Calculated properties

Crystal & Case & Functional & Remark & Result \\
\hline
β-Si3N4(0001) with 6.0 OH and 6.0 NH per nm² & reaction O-H* + InMe3 → O-InMe2* + CH4 (first ligand exchange), 1.50 nm² cell & RPBE//r2SCAN+rVV10 & r2SCAN+rVV10 missed its lab check on barriers & intrinsic activation energy (adsorbed state to transition state) 0.57 eV; transition state energy E$_{TS}$ referenced to the non-interacting reactants 0.72 eV; backward activation energy from the adsorbed product complex 1.65 eV; overall activation energy (maximum energy increase from any state to any later state, including desorption) 0.72 eV \\
hydroxylated α-cristobalite SiO$_2$(101) (single silanols, 4.9 OH/nm²) & reaction O-H* + SnCl4 → O-SnCl3* + HCl (first ligand exchange), 1.63 nm² cell & RPBE//r2SCAN+rVV10 & r2SCAN+rVV10 missed its lab check on barriers & intrinsic activation energy (adsorbed state to transition state) 1.07 eV; transition state energy E$_{TS}$ referenced to the non-interacting reactants 1.29 eV; backward activation energy from the adsorbed product complex 0.50 eV; overall activation energy (maximum energy increase from any state to any later state, including desorption) 1.29 eV \\
dimer-reconstructed Si(100)-(2×1) surface with each dimer atom capped by one Cl & etch step Cl(g) → Cl (on its neighbour Si), with the surface's Si-Si parted (the first reaction of Cl• near the Si-Si dimer bond of (*O)(*Si)(*SiCl)SiCl; O inserted in one of its back bonds), 1.18 nm² cell & r2SCAN+rVV10 & this method missed its lab check on barriers; another bond may react more easily; no saddle was found; semilocal DFT tends to lower or remove radicals' barriers & transition-state energy relative to the initial state of the path 0.00 eV \\
SrTiO$_3$ (amorphous) & reaction Ti-O + NH3 → Ti-NH2 + H-O of one molecule with one Ti-O bond, at one 1.83 Å bond picked as typical, with the attacked Ti bonded to 5 O, and the leaving O to 2 Ti and 2 Sr at angles of 90°, 94° and 129° to the bond & r2SCAN on r2SCAN+rVV10 geometries & barely checked against measurements; a learned potential made the glass; other bonds change too; probably about 0.2 eV too low, to judge by coupled cluster on molecules; the search is unsure in glasses with a metal; includes the molecule's move from another atom, where it may react more easily; the attacked bond doesn't fully break & transition-state energy above the molecule's lowest state beside the bond 1.09 eV \\
H-passivated AlN(0001), except at the reaction site & reaction OH* + H* → H2O(g) (recombinative desorption) at two neighbouring top atoms (Al-OH and Al-H), H on three top atoms in four, 1.00 nm² cell & rev-vdW-DF2//r2SCAN+rVV10 & r2SCAN+rVV10 missed its lab check on barriers; a higher saddle may lie on the way & barrier height 2.09 eV; backward barrier from the adsorbed products 0.03 eV; overall activation energy, largest rise from any state to a later one, with desorption included 3.72 eV \\
wurtzite-type ZnO(0001) with a hydroxyl coverage of 5.6 bridging OH per nm² & reaction O-H* + O-ZnCl* → (O)2Zn* + HCl (later ligand exchange; following O-H* + ZnCl2 → O-ZnCl* + HCl; the grafted Zn is bonded to one O and one OH of the surface), 1.08 nm² cell & RPBE//r2SCAN+rVV10 & r2SCAN+rVV10 missed its lab check on barriers; the polar slab has an unscreened field; the saddle may be that of another motion & activation energy E$_a$ 2.25 eV; backward activation energy from the adsorbed product complex 0.06 eV; overall activation energy (maximum energy increase from any state to any later state, including desorption) 2.25 eV \\
hydroxylated bixbyite In2O3(111), with 3.4 bridging OH per nm² & reaction O-InMe2* + O3 → O-InMe(CH2-OOOH)* (oxidant's insertion; following O-H* + InMe3 → O-InMe2* + CH4; the grafted In is bonded to one O and one OH of the surface), 1.78 nm² cell & rev-vdW-DF2//r2SCAN+rVV10 & not checked against measurements; a higher saddle may lie on the way; a lower path may exist; one determinant describes ozone poorly & ΔE‡ (from the adsorbed state) 0.81 eV; relative energy of the transition state (zero = separated reactants) 0.30 eV; activation energy for the back reaction 2.42 eV; overall barrier height, largest energy difference between any state and a later, higher one 0.81 eV \\
a-InGaZnO$_4$ at a surface coverage of 6.9 OH/nm² & reaction O-SiH(NMe2)2* + H2O → O-SiH(NMe2)(OH)* + HNMe2 (co-reactant's ligand exchange; following O-H* + SiH(NMe2)3 → O-SiH(NMe2)2* + HNMe2; the grafted Si is bonded to one O of the surface), 1.16 nm² cell & RPBE//r2SCAN+rVV10 & r2SCAN+rVV10 missed its lab check on barriers; a higher saddle may lie on the way; one patch of a glass that a learned potential made & ΔE‡, largest minimum-to-saddle rise 0.21 eV; transition state energy E$_{TS}$ referenced to the non-interacting reactants -0.14 eV; back-reaction barrier, largest climb from a minimum to a saddle point 1.26 eV; overall activation energy (maximum energy increase from any state to any later state, including desorption) 0.21 eV \\
H-passivated InN(0001), except at the reaction site & reaction GaCH3(g) + NH2* → NH(GaH(CH3))* (insertion in a surface bond) at a surface In atom, H on three top atoms in four, a neighbouring In bears H, 1.30 nm² cell & HSE06-D3(BJ)//r2SCAN+rVV10 & not checked against measurements; its electronic state is in doubt; the path was followed in a higher electronic state; the surface has already gained unpaired spins; the surface rearranged as it relaxed & ΔE‡ (from the adsorbed state) 1.64 eV \\
clean Ge(111)-(2×2) adatom reconstruction & reaction GeH3SiH3(g) → GeH2SiH3* + H* (dissociative adsorption; GeH2SiH3 goes to the Ge rest atom and H to the Ge adatom) at an adatom and the nearest rest atom (bare Ge and bare Ge), 1.66 nm² cell & HSE06-D3(BJ)//r2SCAN+rVV10 & r2SCAN+rVV10 missed its lab check on barriers; a lower path may exist & ΔE‡ (from the adsorbed state) 0.69 eV; relative energy of the transition state (zero = separated reactants) 0.13 eV; activation energy for the back reaction 1.64 eV; overall barrier height, largest energy difference between any state and a later, higher one 0.69 eV \\
clean amorphous Al$_2$O$_3$ surface & etch step CHF3(g) → CF2 (near the surface, with no covalent bond to it) + F (on 1 Al) + H (on 1 O) (CHF3 breaking its C-F bond), 1.11 nm² cell & HSE06-D3(BJ)//r2SCAN+rVV10 & not checked against measurements; one patch of a glass that a learned potential made; other bonds change too & barrier height ΔE‡ above the adsorbed pre-reaction complex 0.69 eV; transition state energy E$_{TS}$ referenced to the free reactants 0.17 eV; energy barrier for the reverse reaction 0.34 eV \\
hydroxylated β-Ga2O3(010), with 5.8 terminal OH and 5.8 bridging OH per nm² & etch step *Ga + *OH + HI(g) → *Ga-I + H2O(g) (HI turning OH into H2O), 1.37 nm² cell & RPBE//r2SCAN+rVV10 & not checked against measurements; a barrierless path may exist; a higher saddle may lie on the way; the saddle covers only a later part of the step & activation energy barrier with the start of the path taken as zero 0.08 eV; transition state energy E$_{TS}$ referenced to the free reactants -0.39 eV \\
hydroxylated HfO$_2$ (monoclinic) ($\bar{1}$11), 2.3 terminal + 2.3 bridging OH/nm^2 & reaction O-H* + O-Zr(NMe2)3* → (O)2Zr(NMe2)2* + HNMe2 (later ligand exchange; following O-H* + Zr(NMe2)4 → O-Zr(NMe2)3* + HNMe2; the grafted Zr is bonded to two O of the surface), 1.31 nm² cell & RPBE//r2SCAN+rVV10 & r2SCAN+rVV10 missed its lab check on barriers & barrier height 1.35 eV \\
otherwise clean GaN(10$\bar{1}$0) containing one Sc in the nearest equivalent top site not bonded to the site & reaction CH3* + H* → CH4(g) (recombinative desorption) at two bonded surface atoms (Ga-CH3 and N-H), 1.32 nm² cell & rev-vdW-DF2//r2SCAN+rVV10 & r2SCAN+rVV10 missed its lab check on barriers & barrier height 2.37 eV; backward barrier from the adsorbed products 1.29 eV \\
otherwise clean InP(110) & reaction C2H5* + H* → C2H6(g) (recombinative desorption) at two bonded surface atoms (In-C2H5 and P-H), 1.47 nm² cell & rev-vdW-DF2//r2SCAN+rVV10 & r2SCAN+rVV10 missed its lab check on barriers; a higher saddle may lie on the way & barrier height 1.64 eV; backward barrier from the adsorbed products 2.05 eV \\
Si(001)-2×1 with H termination & reaction GaCH3(g) + H* → GaH(CH3)* (insertion in a surface bond) at a surface Ge atom next to Ge, 2.36 nm² cell & rev-vdW-DF2//r2SCAN+rVV10 & not checked against measurements & intrinsic activation energy (adsorbed state to transition state) 0.61 eV; transition state energy E$_{TS}$ referenced to the non-interacting reactants 0.02 eV; backward energy barrier 1.32 eV \\
Nb(110) with its terrace covered by 0.8 F per nm² & etch step *NbF4 + *F → NbF5(g) (the Nb is an adatom, and takes F from the terrace), 1.23 nm² cell & RPBE//r2SCAN+rVV10 & not checked against measurements; a higher saddle may lie on the way & activation energy barrier 0.88 eV \\
WO$_3$ (amorphous) & reaction W-O + HF → W-F + H-O of one molecule with one W-O bond, at the bond with the lowest transition state found & PBE0-D3(BJ) on r2SCAN+rVV10 geometries & barely checked against measurements; a learned potential made the glass; its cells are open ones, with large voids; probably about 0.2 eV too low, to judge by coupled cluster on molecules; the search is unsure in glasses with a metal; the molecule may have easier ways to react; the attacked bond doesn't fully break; a higher saddle may lie on the way & transition-state energy above the molecule's lowest state beside the bond 0.00 eV \\
ZnF$_2$(110) plus one ZnF$_2$ unit & ligand transfer F* + AlCl(CH3)2 → CH3* + AlFCl(CH3), which hands CH3 to the added Zn atom (originally bonded to 5 F), 1.65 nm² cell & rev-vdW-DF2//r2SCAN+rVV10 & r2SCAN+rVV10 missed its lab check on barriers; a higher saddle may lie on the way; a surface atom is also pulled from its site & barrier height measured from the adsorbed state 0.26 eV; apparent activation barrier relative to the separated reactants -1.83 eV; backward barrier from the adsorbed product state 0.83 eV \\
otherwise bare GaSb(110) & reaction CH3* + H* → CH4(g) (recombinative desorption) at two bonded surface atoms (Ga-CH3 and Sb-H), 1.58 nm² cell & rev-vdW-DF2//r2SCAN+rVV10 & r2SCAN+rVV10 missed its lab check on barriers & barrier height 1.25 eV; backward barrier from the adsorbed products 1.87 eV \\
Cl-covered Ge(001)-2×1 & reaction SiH4(g) + Cl* → SiH3* + HCl(g) (exchange with a surface group; the two bonds swap partners) at a surface Sn atom next to Ge, 2.56 nm² cell & HSE06-D3(BJ)//r2SCAN+rVV10 & not checked against measurements & ΔE‡ (from the adsorbed state) 1.62 eV; relative energy of the transition state (zero = separated reactants) 1.39 eV; backward barrier from the adsorbed products 1.41 eV; overall activation energy, largest rise from any state to a later one, with desorption included 1.62 eV \\
bare Pt(111) & reaction H2O → OH* + H* (dissociative adsorption), 1.07 nm² cell & rev-vdW-DF2//r2SCAN+rVV10 & r2SCAN+rVV10 missed its lab check on barriers; its electronic state is in doubt & ΔE‡ (from the adsorbed state) 0.90 eV; relative energy of the transition state (zero = separated reactants) 0.53 eV; activation energy for the back reaction 0.17 eV; overall barrier height, largest energy difference between any state and a later, higher one 0.90 eV \\
H$_{12}$Si$_{108}$ model of a-Si:H with 10% H & reaction Si-H + NH3 → Si-NH2 + H2 of one molecule with one Si-H bond, at one 1.5 Å bond picked as typical, with the attacked Si bonded to H at 1.50, Si at 2.33, Si at 2.35 and Si at 2.48 Å, and the leaving H to 1 Si & r2SCAN+rVV10 & barely checked against measurements; a learned potential made the glass; other bonds change too; probably about 0.2 eV too low, to judge by coupled cluster on molecules; the highest of 2 saddles; the molecule is no longer intact at the start & transition-state energy above the molecule's lowest state beside the bond 0.51 eV \\
fluorosilicate glass (SiOF) with 7% F (modelled as Si36F8O68) & reaction Si-F + H2S → Si-SH + HF of one molecule with one Si-F bond, at the bond with the lowest transition state found & r2SCAN on r2SCAN+rVV10 geometries & barely checked against measurements; the glass is a bond-switching model; probably about 0.2 eV too low, to judge by coupled cluster on molecules & transition-state energy above the molecule's lowest state beside the bond 1.90 eV \\